First-principles data

crystal; symmetry; system; method; calculated energy band gap [eV]
GeSiN2O; Cm; -3% uniaxial strain along [100]; HSE06@PBE; 4.97
TiCoZn2; Fm-3m; -; DFT (r2SCAN); 0.00